Formula; Case; Theory; Remark; Result
SiH(CH₃)₃ + HCl → SiCl(CH₃)₃ + H₂ (gas-phase protonolysis); -; transition-state theory with Eckart tunneling on PW6B95-D3(BJ)//ωB97X-D3(BJ); the same calculation in ωB97M-V missed its lab check on rates; "log10 of the rate constant in cm³ molecule⁻¹ s⁻¹ (100 °C, high-pressure limit) -30.1; log10 of the rate constant in cm³ molecule⁻¹ s⁻¹ (200 °C, high-pressure limit) -26.5; log10 of the rate constant in cm³ molecule⁻¹ s⁻¹ (300 °C, high-pressure limit) -24.0; log10 of the rate constant in cm³ molecule⁻¹ s⁻¹ (400 °C, high-pressure limit) -22.3"
abstraction AlCl₃(g) + SiCl₃(g) → AlCl₂(g) + SiCl₄(g); -; transition-state theory with Eckart tunneling on PBE0-D3(BJ)//ωB97X-D3(BJ); -; "log10 of the rate constant in cm³ molecule⁻¹ s⁻¹ (100 °C, high-pressure limit) -18.6; log10 of the rate constant in cm³ molecule⁻¹ s⁻¹ (200 °C, high-pressure limit) -17.8; log10 of the rate constant in cm³ molecule⁻¹ s⁻¹ (300 °C, high-pressure limit) -17.3; log10 of the rate constant in cm³ molecule⁻¹ s⁻¹ (400 °C, high-pressure limit) -17.0"
SiF₄ + CH₃OH → SiF₃OCH₃ + HF (gas-phase protonolysis); -; transition-state theory with Eckart tunneling on PBE0-D3(BJ)//ωB97X-D3(BJ); the same calculation in ωB97M-V missed its lab check on rates; "log10 of the rate constant in cm³ molecule⁻¹ s⁻¹ (100 °C, high-pressure limit) -24.0; log10 of the rate constant in cm³ molecule⁻¹ s⁻¹ (200 °C, high-pressure limit) -21.8; log10 of the rate constant in cm³ molecule⁻¹ s⁻¹ (300 °C, high-pressure limit) -20.4; log10 of the rate constant in cm³ molecule⁻¹ s⁻¹ (400 °C, high-pressure limit) -19.3"
the gas-phase addition OsO4 + CH4 → OsO2(CH3O)(OH); -; transition-state theory with Eckart tunneling on PBE0-D3(BJ)//ωB97X-D3(BJ); "not checked against measurements; may be far slower at low pressure"; "log10 of the rate constant in cm³ molecule⁻¹ s⁻¹ (100 °C, high-pressure limit) -35.2; log10 of the rate constant in cm³ molecule⁻¹ s⁻¹ (200 °C, high-pressure limit) -30.5; log10 of the rate constant in cm³ molecule⁻¹ s⁻¹ (300 °C, high-pressure limit) -27.2; log10 of the rate constant in cm³ molecule⁻¹ s⁻¹ (400 °C, high-pressure limit) -24.9"
gas-phase protolysis Ni(tmeda)Cl2 + HI → Ni(tmeda)ClI + HCl; tmeda: tetramethylethylenediamine; transition-state theory with Eckart tunneling on PW6B95-D3(BJ)//ωB97X-D3(BJ); the same calculation in ωB97M-V missed its lab check on rates; "log10 of the rate constant in cm³ molecule⁻¹ s⁻¹ (100 °C, high-pressure limit) -12.6; log10 of the rate constant in cm³ molecule⁻¹ s⁻¹ (200 °C, high-pressure limit) -12.9; log10 of the rate constant in cm³ molecule⁻¹ s⁻¹ (300 °C, high-pressure limit) -13.1; log10 of the rate constant in cm³ molecule⁻¹ s⁻¹ (400 °C, high-pressure limit) -13.1"
addition WO₂Cl₂(g) + SiH₂Cl₂(g) → WO(SiH₂ClO)Cl₃(g); -; transition-state theory with Eckart tunneling on ωB97M-V//ωB97X-D3(BJ); "not checked against measurements; may be far slower at low pressure"; "log10 of the rate constant in cm³ molecule⁻¹ s⁻¹ (100 °C, high-pressure limit) -22.1; log10 of the rate constant in cm³ molecule⁻¹ s⁻¹ (200 °C, high-pressure limit) -20.7; log10 of the rate constant in cm³ molecule⁻¹ s⁻¹ (300 °C, high-pressure limit) -19.7; log10 of the rate constant in cm³ molecule⁻¹ s⁻¹ (400 °C, high-pressure limit) -19.0"
gas-phase abstraction Ir(MeCp)(cod) + CH3 → Ir(cyclo[CH2CH2CHCHCH2CHCHCH])(MeCp) + CH4; cod: 1,5-cyclooctadiene; transition-state theory with Eckart tunneling on PW6B95-D3(BJ)//ωB97X-D3(BJ); not checked against measurements; "log10 of the rate constant in cm³ molecule⁻¹ s⁻¹ (100 °C, high-pressure limit) -16.2; log10 of the rate constant in cm³ molecule⁻¹ s⁻¹ (200 °C, high-pressure limit) -15.7; log10 of the rate constant in cm³ molecule⁻¹ s⁻¹ (300 °C, high-pressure limit) -15.3; log10 of the rate constant in cm³ molecule⁻¹ s⁻¹ (400 °C, high-pressure limit) -14.9"
the gas-phase reaction MoOF4 + Si(NH2)4 → MoO(NHSi(NH2)3)F3 + HF; "second reactant: a molecular model of an amino group; surface modeled: silicon nitride"; transition-state theory with Eckart tunneling on PBE0-D3(BJ)//ωB97X-D3(BJ); "not checked against measurements; part of the path wasn't followed, so the barrier may be higher"; "log10 of the rate constant in cm³ molecule⁻¹ s⁻¹ (100 °C, high-pressure limit) -16.2; log10 of the rate constant in cm³ molecule⁻¹ s⁻¹ (200 °C, high-pressure limit) -15.8; log10 of the rate constant in cm³ molecule⁻¹ s⁻¹ (300 °C, high-pressure limit) -15.5; log10 of the rate constant in cm³ molecule⁻¹ s⁻¹ (400 °C, high-pressure limit) -15.2"
gas-phase reaction MoOF4 + HOSiH2OSiH2OH → Mo(OSiH2OSiH2OH)(OH)F4; "path: proton relay through the neighboring OH; second reactant: a molecular model of a pair of neighbouring silanols; surface modeled: silica"; transition-state theory with Eckart tunneling on r²SCAN-D4//ωB97X-D3(BJ); "not checked against measurements; the direct proton transfer may be lower"; "log10 of the rate constant in cm³ molecule⁻¹ s⁻¹ (100 °C, high-pressure limit) -21.2; log10 of the rate constant in cm³ molecule⁻¹ s⁻¹ (200 °C, high-pressure limit) -20.2; log10 of the rate constant in cm³ molecule⁻¹ s⁻¹ (300 °C, high-pressure limit) -19.6; log10 of the rate constant in cm³ molecule⁻¹ s⁻¹ (400 °C, high-pressure limit) -19.1"
gas-phase reaction Zr(N(CH3)2)4 + cyclo[NHSiH2NHSiH2] → Zr(NHSiH2NHSiH2N(CH3)2)(N(CH3)2)3; "second reactant: a molecular model of a silazane ring of two Si; surface modeled: silicon nitride"; transition-state theory with Eckart tunneling on r²SCAN-D4//ωB97X-D3(BJ); "not checked against measurements; a structure keeps a stray imaginary mode; overstated, as the saddle lies below the reactants"; "log10 of the rate constant in cm³ molecule⁻¹ s⁻¹ (100 °C, high-pressure limit) -9.6; log10 of the rate constant in cm³ molecule⁻¹ s⁻¹ (200 °C, high-pressure limit) -10.4; log10 of the rate constant in cm³ molecule⁻¹ s⁻¹ (300 °C, high-pressure limit) -11.4; log10 of the rate constant in cm³ molecule⁻¹ s⁻¹ (400 °C, high-pressure limit) -12.1"
gas-phase reaction Ru(EtCp)2 + Si(NH2)4 → Ru(NHSi(NH2)3)(EtCp) + EtCpH; "second reactant: a molecular model of an amino group; surface modeled: silicon nitride; EtCpH: 1-ethylcyclopentadiene"; transition-state theory with Eckart tunneling on PW6B95-D3(BJ)//ωB97X-D3(BJ); "not checked against measurements; another of the model's groups binds in the highest saddle, which may lie too low"; "log10 of the rate constant in cm³ molecule⁻¹ s⁻¹ (100 °C, high-pressure limit) -43.8; log10 of the rate constant in cm³ molecule⁻¹ s⁻¹ (200 °C, high-pressure limit) -37.9; log10 of the rate constant in cm³ molecule⁻¹ s⁻¹ (300 °C, high-pressure limit) -34.1; log10 of the rate constant in cm³ molecule⁻¹ s⁻¹ (400 °C, high-pressure limit) -31.3"
TaF₅ + SiCl₄ → TaClF₄ + SiCl₃F (gas-phase ligand exchange); -; transition-state theory with Eckart tunneling on r²SCAN-D4//ωB97X-D3(BJ); not checked against measurements; "log10 of the rate constant in cm³ molecule⁻¹ s⁻¹ (100 °C, high-pressure limit) -22.4; log10 of the rate constant in cm³ molecule⁻¹ s⁻¹ (200 °C, high-pressure limit) -20.8; log10 of the rate constant in cm³ molecule⁻¹ s⁻¹ (300 °C, high-pressure limit) -19.7; log10 of the rate constant in cm³ molecule⁻¹ s⁻¹ (400 °C, high-pressure limit) -18.9"
SiHCl₃ + HCl → SiCl₄ + H₂ (gas-phase protonolysis); -; transition-state theory with Eckart tunneling on ωB97M-V//ωB97X-D3(BJ); this method missed its lab check on rates; "log10 of the rate constant in cm³ molecule⁻¹ s⁻¹ (100 °C, high-pressure limit) -38.0; log10 of the rate constant in cm³ molecule⁻¹ s⁻¹ (200 °C, high-pressure limit) -32.7; log10 of the rate constant in cm³ molecule⁻¹ s⁻¹ (300 °C, high-pressure limit) -29.3; log10 of the rate constant in cm³ molecule⁻¹ s⁻¹ (400 °C, high-pressure limit) -26.8"
the gas-phase abstraction Ir(MeCp)(chd) + H → Ir(cyclo[C(CH2)CHCHCHCH])(chd) + H2; chd: 1,3-cyclohexadiene; transition-state theory with Eckart tunneling on PBE0-D3(BJ)//ωB97X-D3(BJ); not checked against measurements; "log10 of the rate constant in cm³ molecule⁻¹ s⁻¹ (100 °C, high-pressure limit) -13.1; log10 of the rate constant in cm³ molecule⁻¹ s⁻¹ (200 °C, high-pressure limit) -12.7; log10 of the rate constant in cm³ molecule⁻¹ s⁻¹ (300 °C, high-pressure limit) -12.4; log10 of the rate constant in cm³ molecule⁻¹ s⁻¹ (400 °C, high-pressure limit) -12.1"
oxidative addition CuCl(g) + H₂O(g) → CuH(OH)Cl(g); -; transition-state theory with Eckart tunneling on r²SCAN-D4//ωB97X-D3(BJ); "the same calculation in ωB97M-V missed its lab check on rates; needs a change of spin, so may be far slower; may be far slower at low pressure; a path in another spin may be far faster"; "log10 of the rate constant in cm³ molecule⁻¹ s⁻¹ (100 °C, triplet path, high-pressure limit) -41.1; log10 of the rate constant in cm³ molecule⁻¹ s⁻¹ (200 °C, triplet path, high-pressure limit) -34.9; log10 of the rate constant in cm³ molecule⁻¹ s⁻¹ (300 °C, triplet path, high-pressure limit) -30.8; log10 of the rate constant in cm³ molecule⁻¹ s⁻¹ (400 °C, triplet path, high-pressure limit) -27.8"
gas-phase ligand exchange Ru(C2H5)Cp(CO)2 + SiCl4 → RuCpCl(CO)2 + SiCl3CH2CH3; -; transition-state theory with Eckart tunneling on r²SCAN-D4//ωB97X-D3(BJ); "not checked against measurements; part of the path wasn't followed, so the barrier may be higher"; "log10 of the rate constant in cm³ molecule⁻¹ s⁻¹ (100 °C, high-pressure limit) -36.7; log10 of the rate constant in cm³ molecule⁻¹ s⁻¹ (200 °C, high-pressure limit) -32.2; log10 of the rate constant in cm³ molecule⁻¹ s⁻¹ (300 °C, high-pressure limit) -29.3; log10 of the rate constant in cm³ molecule⁻¹ s⁻¹ (400 °C, high-pressure limit) -27.2"
the gas-phase oxidative addition Ru(C2H5)Cp(CO) + HI → RuH(C2H5)CpI(CO); -; transition-state theory with Eckart tunneling on ωB97M-V//ωB97X-D3(BJ); "this method missed its lab check on rates; may be far slower at low pressure"; "log10 of the rate constant in cm³ molecule⁻¹ s⁻¹ (100 °C, high-pressure limit) -15.9; log10 of the rate constant in cm³ molecule⁻¹ s⁻¹ (200 °C, high-pressure limit) -15.3; log10 of the rate constant in cm³ molecule⁻¹ s⁻¹ (300 °C, high-pressure limit) -14.8; log10 of the rate constant in cm³ molecule⁻¹ s⁻¹ (400 °C, high-pressure limit) -14.5"
gas-phase ligand exchange between Ni(CH2CHCH2)Cp and Si₂H₆ to form NiHCp and CH₂CHCH₂SiH₂SiH₃; -; transition-state theory with Eckart tunneling on PBE0-D3(BJ)//ωB97X-D3(BJ); "not checked against measurements; part of the path wasn't followed, so the barrier may be higher; needs a change of spin, so may be far slower"; "log10 of the rate constant in cm³ molecule⁻¹ s⁻¹ (100 °C, singlet path, high-pressure limit) -27.0; log10 of the rate constant in cm³ molecule⁻¹ s⁻¹ (200 °C, singlet path, high-pressure limit) -24.3; log10 of the rate constant in cm³ molecule⁻¹ s⁻¹ (300 °C, singlet path, high-pressure limit) -22.5; log10 of the rate constant in cm³ molecule⁻¹ s⁻¹ (400 °C, singlet path, high-pressure limit) -21.3"
gas-phase abstraction Ru(PhEt)(chd) + OH → Ru(cyclo[CH2CHCHCHCHCH])(PhEt) + H2O; PhEt: ethylbenzene, chd: 1,3-cyclohexadiene; transition-state theory with Eckart tunneling on r²SCAN-D4//ωB97X-D3(BJ); "not checked against measurements; in ωB97M-V at 300 °C it's limited by collisions, so only an upper bound; part of the path wasn't followed, so the barrier may be higher; overstated, as the saddle lies below the reactants"; "log10 of the rate constant in cm³ molecule⁻¹ s⁻¹ (100 °C, high-pressure limit) -9.3; log10 of the rate constant in cm³ molecule⁻¹ s⁻¹ (200 °C, high-pressure limit) -9.2; log10 of the rate constant in cm³ molecule⁻¹ s⁻¹ (300 °C, high-pressure limit) -9.2; log10 of the rate constant in cm³ molecule⁻¹ s⁻¹ (400 °C, high-pressure limit) -9.1"
the gas-phase protolysis Rh(cod)Cp + CH3OH → Rh(CH3O)(cod) + CpH; cod: 1,5-cyclooctadiene; transition-state theory with Eckart tunneling on r²SCAN-D4//ωB97X-D3(BJ); the same calculation in ωB97M-V missed its lab check on rates; "log10 of the rate constant in cm³ molecule⁻¹ s⁻¹ (100 °C, high-pressure limit) -29.3; log10 of the rate constant in cm³ molecule⁻¹ s⁻¹ (200 °C, high-pressure limit) -25.1; log10 of the rate constant in cm³ molecule⁻¹ s⁻¹ (300 °C, high-pressure limit) -22.9; log10 of the rate constant in cm³ molecule⁻¹ s⁻¹ (400 °C, high-pressure limit) -21.6"
oxidative addition Ni(CO)₃(g) + H₂(g) → NiH₂(CO)₃(g); -; transition-state theory with Eckart tunneling on PW6B95-D3(BJ)//ωB97X-D3(BJ); "the same calculation in ωB97M-V missed its lab check on rates; may be far slower at low pressure"; "log10 of the rate constant in cm³ molecule⁻¹ s⁻¹ (100 °C, high-pressure limit) -34.6; log10 of the rate constant in cm³ molecule⁻¹ s⁻¹ (200 °C, high-pressure limit) -29.7; log10 of the rate constant in cm³ molecule⁻¹ s⁻¹ (300 °C, high-pressure limit) -26.5; log10 of the rate constant in cm³ molecule⁻¹ s⁻¹ (400 °C, high-pressure limit) -24.3"
GeH₄ + N₂H₄ → GeH₃NHNH₂ + H₂ (gas-phase protonolysis); -; transition-state theory with Eckart tunneling on r²SCAN-D4//ωB97X-D3(BJ); the same calculation in ωB97M-V missed its lab check on rates; "log10 of the rate constant in cm³ molecule⁻¹ s⁻¹ (100 °C, high-pressure limit) -37.2; log10 of the rate constant in cm³ molecule⁻¹ s⁻¹ (200 °C, high-pressure limit) -32.1; log10 of the rate constant in cm³ molecule⁻¹ s⁻¹ (300 °C, high-pressure limit) -28.6; log10 of the rate constant in cm³ molecule⁻¹ s⁻¹ (400 °C, high-pressure limit) -26.2"
gas-phase abstraction pathway from Zn(C₂H₅)₂ + H to Zn(CH₃CH)(C₂H₅) + H₂; -; transition-state theory with Eckart tunneling on ωB97M-V//ωB97X-D3(BJ); -; "log10 of the rate constant in cm³ molecule⁻¹ s⁻¹ (100 °C, high-pressure limit) -13.4; log10 of the rate constant in cm³ molecule⁻¹ s⁻¹ (200 °C, high-pressure limit) -12.9; log10 of the rate constant in cm³ molecule⁻¹ s⁻¹ (300 °C, high-pressure limit) -12.4; log10 of the rate constant in cm³ molecule⁻¹ s⁻¹ (400 °C, high-pressure limit) -12.1"
RhCl(PF₃)₂ + Si₂H₆ → RhH(PF₃)₂ + SiH₃SiH₂Cl (gas-phase ligand exchange); -; transition-state theory with Eckart tunneling on PBE0-D3(BJ)//ωB97X-D3(BJ); "not checked against measurements; overstated, as the saddle lies below the reactants; the pair may be trapped as a complex"; "log10 of the rate constant in cm³ molecule⁻¹ s⁻¹ (100 °C, high-pressure limit) -10.1; log10 of the rate constant in cm³ molecule⁻¹ s⁻¹ (200 °C, high-pressure limit) -9.8; log10 of the rate constant in cm³ molecule⁻¹ s⁻¹ (300 °C, high-pressure limit) -9.8; log10 of the rate constant in cm³ molecule⁻¹ s⁻¹ (400 °C, high-pressure limit) -10.2"
gas-phase ligand exchange Ir(acac)(CO)2 + Al(CH3)2Cl → IrCl(CO)2 + Al(acac)(CH3)2; acac: acetylacetonate; transition-state theory with Eckart tunneling on ωB97M-V//ωB97X-D3(BJ); "not checked against measurements; overstated, as the saddle lies below the reactants"; "log10 of the rate constant in cm³ molecule⁻¹ s⁻¹ (100 °C, high-pressure limit) -9.7; log10 of the rate constant in cm³ molecule⁻¹ s⁻¹ (200 °C, high-pressure limit) -10.6; log10 of the rate constant in cm³ molecule⁻¹ s⁻¹ (300 °C, high-pressure limit) -11.4; log10 of the rate constant in cm³ molecule⁻¹ s⁻¹ (400 °C, high-pressure limit) -12.0"
abstraction WOCl₄(g) + CH₃(g) → WOCl₃(g) + CH₃Cl(g); -; transition-state theory with Eckart tunneling on CCSD(T)//ωB97X-D3(BJ); "not checked against measurements; strong spin-orbit coupling is left out; its basis overbinds saddles with such heavy atoms, so the barrier is probably too low"; "log10 of the rate constant in cm³ molecule⁻¹ s⁻¹ (100 °C, high-pressure limit) -15.0; log10 of the rate constant in cm³ molecule⁻¹ s⁻¹ (200 °C, high-pressure limit) -14.4; log10 of the rate constant in cm³ molecule⁻¹ s⁻¹ (300 °C, high-pressure limit) -14.0; log10 of the rate constant in cm³ molecule⁻¹ s⁻¹ (400 °C, high-pressure limit) -13.6"
gas-phase abstraction pathway from AlH(CH₃)₂ + H to Al(CH₃)₂ + H₂; -; transition-state theory with Eckart tunneling on PW6B95-D3(BJ)//ωB97X-D3(BJ); "in ωB97M-V at 300 °C it's limited by collisions, so only an upper bound; overstated, as the saddle lies below the reactants"; "log10 of the rate constant in cm³ molecule⁻¹ s⁻¹ (100 °C, high-pressure limit) -8.7; log10 of the rate constant in cm³ molecule⁻¹ s⁻¹ (200 °C, high-pressure limit) -8.6; log10 of the rate constant in cm³ molecule⁻¹ s⁻¹ (300 °C, high-pressure limit) -8.6; log10 of the rate constant in cm³ molecule⁻¹ s⁻¹ (400 °C, high-pressure limit) -8.7"
the gas-phase ligand exchange MoF6 + SiH(CH3)3 → MoHF5 + SiF(CH3)3; -; transition-state theory with Eckart tunneling on r²SCAN-D4//ωB97X-D3(BJ); "not checked against measurements; part of the path wasn't followed, so the barrier may be higher"; "log10 of the rate constant in cm³ molecule⁻¹ s⁻¹ (100 °C, high-pressure limit) -22.7; log10 of the rate constant in cm³ molecule⁻¹ s⁻¹ (200 °C, high-pressure limit) -20.9; log10 of the rate constant in cm³ molecule⁻¹ s⁻¹ (300 °C, high-pressure limit) -19.8; log10 of the rate constant in cm³ molecule⁻¹ s⁻¹ (400 °C, high-pressure limit) -19.0"
BCl₃ + N₂H₄ → BCl₂NHNH₂ + HCl (gas-phase protonolysis); -; transition-state theory with Eckart tunneling on PBE0-D3(BJ)//ωB97X-D3(BJ); the same calculation in ωB97M-V missed its lab check on rates; "log10 of the rate constant in cm³ molecule⁻¹ s⁻¹ (100 °C, high-pressure limit) -13.2; log10 of the rate constant in cm³ molecule⁻¹ s⁻¹ (200 °C, high-pressure limit) -13.3; log10 of the rate constant in cm³ molecule⁻¹ s⁻¹ (300 °C, high-pressure limit) -13.3; log10 of the rate constant in cm³ molecule⁻¹ s⁻¹ (400 °C, high-pressure limit) -13.3"
the gas-phase ligand exchange MoOCl4 + AlI3 → MoOCl3I + AlClI2; -; transition-state theory with Eckart tunneling on ωB97M-V//ωB97X-D3(BJ); "not checked against measurements; part of the path wasn't followed, so the barrier may be higher; overstated, as the saddle lies below the reactants"; "log10 of the rate constant in cm³ molecule⁻¹ s⁻¹ (100 °C, high-pressure limit) -10.4; log10 of the rate constant in cm³ molecule⁻¹ s⁻¹ (200 °C, high-pressure limit) -11.5; log10 of the rate constant in cm³ molecule⁻¹ s⁻¹ (300 °C, high-pressure limit) -12.2; log10 of the rate constant in cm³ molecule⁻¹ s⁻¹ (400 °C, high-pressure limit) -12.7"
Rh(CH₂CHCH₂)₃ + SiH₂Cl₂ → Rh(CH₂CHCH₂)₂Cl + SiH₂ClCH₂CHCH₂ (gas-phase ligand exchange); -; transition-state theory with Eckart tunneling on ωB97M-V//ωB97X-D3(BJ); "not checked against measurements; part of the path wasn't followed, so the barrier may be higher"; "log10 of the rate constant in cm³ molecule⁻¹ s⁻¹ (100 °C, high-pressure limit) -25.4; log10 of the rate constant in cm³ molecule⁻¹ s⁻¹ (200 °C, high-pressure limit) -23.3; log10 of the rate constant in cm³ molecule⁻¹ s⁻¹ (300 °C, high-pressure limit) -22.0; log10 of the rate constant in cm³ molecule⁻¹ s⁻¹ (400 °C, high-pressure limit) -21.0"
addition MoO₂F₂(g) + SiH₄(g) → MoH(O)(SiH₃O)F₂(g); -; transition-state theory with Eckart tunneling on CCSD(T)//ωB97X-D3(BJ); "not checked against measurements; may be far slower at low pressure; its basis overbinds saddles with such heavy atoms, so the barrier is probably too low"; "log10 of the rate constant in cm³ molecule⁻¹ s⁻¹ (100 °C, high-pressure limit) -24.6; log10 of the rate constant in cm³ molecule⁻¹ s⁻¹ (200 °C, high-pressure limit) -22.2; log10 of the rate constant in cm³ molecule⁻¹ s⁻¹ (300 °C, high-pressure limit) -20.6; log10 of the rate constant in cm³ molecule⁻¹ s⁻¹ (400 °C, high-pressure limit) -19.4"